Computed values

compound  symmetry  system  method  cell volume per atom [A^3/atom]
CdMg2ZnTe4 (cadmium magnesium zinc telluride)  P-42m, No. 111  +1% strain applied along the [100] axis  CHGNet 0.3.0+D3(BJ) (machine-learned potential)  32.1